First-principles data

Nb2WMo2 in R-3m by PBE -> mean density of states in a window of roughly ±0.2 eV centred on E_F 0.526 states/eV per atom
TiAl2 in #65, (010) face, 17.9 Å thick film by PBE -> mean density of states in a window of roughly ±0.2 eV centred on E_F 0.439 states/eV per atom
PbGe in #216 by PBE -> mean density of states in a window of roughly ±0.2 eV centred on E_F 0.192 states/eV per atom, average Fermi velocity 7.831 10⁵ m/s
Cu in Fm-3m, (111) surface, 10.3 Å film by PBE -> mean density of states in a window of roughly ±0.2 eV centred on E_F 0.312 states/eV per atom
D023 hafnium trialuminide, (100) face, 6.0 Å thick film by r2SCAN+rVV10 -> mean density of states in a window of roughly ±0.2 eV centred on E_F 0.589 states/eV per atom
MnP-type nickel monosilicide in #62, (001) face, 5.5 Å thick film by vdW-DF-C09 -> mean density of states in a window of roughly ±0.2 eV centred on E_F 0.567 states/eV per atom
face-centered cubic gold, (110) face, 13.0 Å thick film by PBEsol+D3(BJ) -> mean density of states in a window of roughly ±0.2 eV centred on E_F 0.239 states/eV per atom
TaB (tantalum monoboride), (110)-oriented film, thickness of about 11 Å, with substitution of the outermost Ta by Zr by PBE -> mean density of states in a window of roughly ±0.2 eV centred on E_F 0.449 states/eV per atom
ordered Hf0.5Ti0.5N in #123, (110) face, 4.4 Å thick film by PBEsol -> mean density of states in a window of roughly ±0.2 eV centred on E_F 0.534 states/eV per atom
CoAl3 in #123, (110) face, 9.7 Å thick film by PBE (remark: doubtful) -> mean density of states in a window of roughly ±0.2 eV centred on E_F 0.658 states/eV per atom
ordered Ba0.5Ca0.5Si2 in #20, (110) face, 6.5 Å thick film by PBEsol (remark: doubtful) -> mean density of states in a window of roughly ±0.2 eV centred on E_F 0.402 states/eV per atom
Ru2PtNi in #99, (110) face, 7.6 Å thick film by PBE -> mean density of states in a window of roughly ±0.2 eV centred on E_F 1.364 states/eV per atom
SnIn in #12 by PBE -> mean density of states in a window of roughly ±0.2 eV centred on E_F 0.471 states/eV per atom, average Fermi velocity 12.99 10⁵ m/s
TaWMo2 in #225 by r2SCAN+rVV10 -> mean density of states in a window of roughly ±0.2 eV centred on E_F 0.426 states/eV per atom, average Fermi velocity 7.773 10⁵ m/s
PtCu in #99 by PBE -> mean density of states in a window of roughly ±0.2 eV centred on E_F 0.740 states/eV per atom
Au9HgSn2 in #5, (100) face, 13.2 Å thick film by PBE -> mean density of states in a window of roughly ±0.2 eV centred on E_F 0.301 states/eV per atom
Pt2Ga3 in #164, (0001) face, 10.4 Å thick film by PBEsol (remark: doubtful) -> mean density of states in a window of roughly ±0.2 eV centred on E_F 0.189 states/eV per atom
PtTe in #166, freestanding sheet, 2 layers thick by LDA -> mean density of states in a window of roughly ±0.2 eV centred on E_F 0.467 states/eV per atom
NbMoAs2 in P21/m, (010) surface, 6.9 Å film by LDA -> mean density of states in a window of roughly ±0.2 eV centred on E_F 0.665 states/eV per atom
TiNbO4 in #119, (100) face, 5.9 Å thick film by PBE -> mean density of states in a window of roughly ±0.2 eV centred on E_F 0.324 states/eV per atom, spin polarization around the Fermi energy 25.53 %, largest atomic spin magnetic moment 0.318 Bohr magnetons
TiRuO4 in Cmmm, (010) surface, 13.2 Å film by PBEsol -> mean density of states in a window of roughly ±0.2 eV centred on E_F 0.553 states/eV per atom, spin polarization around the Fermi energy -12.21 %, largest atomic spin magnetic moment 0.372 Bohr magnetons
GeSiCSn in #156, (11-20) face, 5.6 Å thick film by LDA -> mean density of states in a window of roughly ±0.2 eV centred on E_F 0.356 states/eV per atom
Hf3S2Se2Te2 in #12, freestanding sheet, 1 monolayer by LDA (remark: doubtful) -> mean density of states in a window of roughly ±0.2 eV centred on E_F 0.152 states/eV per atom
Fe2Ni3, (001)-oriented film, slab thickness ca. 13 Å, Miller indices {110} referred to the underlying cubic lattice by PBE -> mean density of states in a window of roughly ±0.2 eV centred on E_F 0.981 states/eV per atom, spin polarization around the Fermi energy -69.23 %, largest atomic spin magnetic moment 2.725 Bohr magnetons
hexagonal ditantalum nitride in #162, (10-10) face, 4.6 Å thick film by PBEsol -> mean density of states in a window of roughly ±0.2 eV centred on E_F 0.721 states/eV per atom
IrNiSi2 in Pmn21, (100) surface, 7.0 Å film by RPBE -> mean density of states in a window of roughly ±0.2 eV centred on E_F 0.512 states/eV per atom
Zr2Rh in I4/mcm, (101) surface, 4.2 Å film by r²SCAN -> mean density of states in a window of roughly ±0.2 eV centred on E_F 1.140 states/eV per atom
AuIn2Sn2 in #12, (001) face, 19.1 Å thick film by WC -> mean density of states in a window of roughly ±0.2 eV centred on E_F 0.487 states/eV per atom
NbWSi4 in #65, (010) face, 16.1 Å thick film by PBE -> mean density of states in a window of roughly ±0.2 eV centred on E_F 0.370 states/eV per atom
W2B (ditungsten boride) in #140 by PW91 -> mean density of states in a window of roughly ±0.2 eV centred on E_F 0.574 states/eV per atom
ordered Zr0.5Ti0.5N in #59 by RPBE -> mean density of states in a window of roughly ±0.2 eV centred on E_F 0.380 states/eV per atom
ThCr2Si2-type LaNi2As2 by PBEsol -> mean density of states in a window of roughly ±0.2 eV centred on E_F 0.414 states/eV per atom